At the r2SCAN+rVV10 level, amorphous In90Si10 oxide (remark: a learned potential made the glass) shows an electronic dielectric constant ε_el of 4.26 and a zero-frequency dielectric constant of 16.0. According to r2SCAN+rVV10, amorphous (Al2O3)0.242(BaO)0.311(ZrO2)0.248(SiO2)0.199 (remark: a learned potential made the glass) has an electronic dielectric constant ε_el of 3.12 and a zero-frequency dielectric constant of 11.1.